DFT results

| Formula | Case | Method | Remark | Log10 of the equilibrium fractional coverage by the intact molecule, ignoring reactions (250 °C) |
|---|---|---|---|---|
| methylated amorphous SiO2 (a model of SiOCH), with 2.8 Si-CH3 and 1.4 OH per nm² | CF3C2H4SH adsorbed, 1.45 nm² cell, gas at 10 Pa | transition-state theory on optB88-vdW//r²SCAN+rVV10 | not checked against measurements; one patch of a glass that a learned potential made; the slab may have a lower form | -5.4 |